Calculated properties

PET-MAD-S 1.6 (machine-learned potential) run on Ta6FeAlGa (P-6), -0.5% uniaxial strain along [0001] finished: energy relative to the unstrained cell = 0.305 meV/atom, uniaxial stress, positive in tension = -0.902 GPa
PBEsol run on La3FeAl2O9 (Cmmm), +1.6% uniaxial strain along [010], other dimensions held (remark: doubtful) finished: energy relative to the unstrained cell = 3.109 meV/atom, uniaxial stress, positive in tension = 5.689 GPa
HSE06 run on aluminium titanate (Pnnm), +3% biaxial strain in the (010) plane (remark: doubtful: two programs disagree under PBEsol) finished: energy relative to the unstrained cell = 17.53 meV/atom
MACE-MPA-0 (machine-learned potential) run on Nb6Cr5Ni (Immm), -3.6% uniaxial strain along [001] finished: energy relative to the unstrained cell = 7.355 meV/atom, uniaxial stress, positive in tension = -4.466 GPa
MACE-MPA-0+D3(BJ) (machine-learned potential) run on Sc3CuSiS7 (P63), +3.38% shear strain between [1-100] and [11-20] finished: energy relative to the unstrained cell = 2.454 meV/atom, shear stress = 1.295 GPa
PBEsol run on Ga2Al2NP3 (P3m1), +3% uniaxial strain along [0001] finished: energy relative to the unstrained cell = 8.865 meV/atom, uniaxial stress, positive in tension = 5.423 GPa
r2SCAN run on Zr2AgNi3In2 (P-4m2), -3% uniaxial strain along [001] (remark: doubtful) finished: energy relative to the unstrained cell = 2.722 meV/atom
PET-OMat-S (machine-learned potential) run on K2MnGeF6 (R-3), +2% biaxial strain in the (0001) plane, other dimensions held finished: energy relative to the unstrained cell = 5.045 meV/atom, mean in-plane stress, positive in tension = 2.358 GPa
r2SCAN run on tetragonal CaTiO3 (I4/mcm), +2.4% uniaxial strain along [100], other dimensions held finished: energy relative to the unstrained cell = 5.616 meV/atom, uniaxial stress, positive in tension = 6.965 GPa
PET-MAD-S 1.6 (machine-learned potential) run on Mo4IrRhCu2 (P4/mmm), -1.5% biaxial strain in the (001) plane finished: energy relative to the unstrained cell = 7.040 meV/atom, mean in-plane stress, positive in tension = -5.669 GPa
r2SCAN+D3(BJ) run on rutile MgF2 (P42/mnm), -2% biaxial strain in the (001) plane finished: energy relative to the unstrained cell = 6.577 meV/atom, mean in-plane stress, positive in tension = -4.498 GPa
PET-MAD-S 1.6 (machine-learned potential) run on Pb2CdSSe2 (I4mm), +0.8% biaxial strain in the (001) plane finished: energy relative to the unstrained cell = 1.168 meV/atom, mean in-plane stress, positive in tension = 0.861 GPa
SOGGA11 run on Hg6ZnCd5Se4Te8 (Fmm2), +3.6% shear strain between [100] and [010] finished: energy relative to the unstrained cell = 1.297 meV/atom, shear stress = 0.324 GPa
PET-OMat-S (machine-learned potential) run on LuNbSe4 (C2/c), -1% biaxial strain in the (001) plane finished: energy relative to the unstrained cell = 1.111 meV/atom, mean in-plane stress, positive in tension = -0.741 GPa
PBEsol run on La2Y3LuO9 (P3m1), +0.8% biaxial strain in the (10-10) plane finished: energy relative to the unstrained cell = 0.482 meV/atom, mean in-plane stress, positive in tension = 0.814 GPa
r2SCAN run on Ni7Ge (P-6m2), +1.2% biaxial strain in the (0001) plane (remark: doubtful) finished: energy relative to the unstrained cell = 3.304 meV/atom, mean in-plane stress, positive in tension = 4.174 GPa
MEAM (force field) run on CrCo2 (Cmcm), -1% biaxial strain in the (001) plane finished: energy relative to the unstrained cell = 1.723 meV/atom, mean in-plane stress, positive in tension = -2.482 GPa
PET-OMat-S (machine-learned potential) run on Si2CN4 (Aea2), -1.5% biaxial strain in the (010) plane finished: energy relative to the unstrained cell = 3.699 meV/atom, mean in-plane stress, positive in tension = -2.897 GPa
PBEsol run on D019 Fe3Ga, +3% biaxial strain in the (0001) plane (remark: doubtful) finished: energy relative to the unstrained cell = 21.17 meV/atom
SevenNet-0 (machine-learned potential) run on Zr2VN3 (Immm), +1% uniaxial strain along [100] finished: energy relative to the unstrained cell = 0.799 meV/atom, uniaxial stress, positive in tension = 2.304 GPa
MACE-MPA-0 (machine-learned potential) run on La5Ag4Cd (P4/mmm), -1% biaxial strain in the (001) plane finished: energy relative to the unstrained cell = 0.758 meV/atom, mean in-plane stress, positive in tension = -0.415 GPa
CHGNet 0.3.0 (machine-learned potential) run on Ta3VMn4Co8 (Pm-3m), +1.5% biaxial strain in the (111) plane finished: energy relative to the unstrained cell = 3.307 meV/atom, mean in-plane stress, positive in tension = 2.727 GPa
PET-OMAD-S (machine-learned potential) run on InAl7N2P6 (Pmm2), -2.4% uniaxial strain along [010] finished: energy relative to the unstrained cell = 4.525 meV/atom, uniaxial stress, positive in tension = -3.350 GPa
r2SCAN run on Pb2SeS (P4/mmm), +1.5% biaxial strain in the (001) plane, other dimensions held finished: energy relative to the unstrained cell = 5.377 meV/atom, mean in-plane stress, positive in tension = 2.008 GPa